Computed values

crystal	symmetry	functional	remark	span of the voltage stability range referenced to Li [V]
ordered Cs0.5Li0.5Cl	P4/nmm, tetragonal	r2SCAN0	the crystal is unstable	4.11
LiAlCl4	P21/c, monoclinic	r2SCAN0	-	2.65